{"compound": "α-titanium", "system": "dilute Nb impurity", "method": "PBEsol", "ΔH_sol(Nb on Ti site) [eV]": 0.38, "Ti-site substitutional solution enthalpy of Nb at solute saturation [eV]": 0.38, "volume change per Nb atom substituting for Ti [Å3]": 1.3}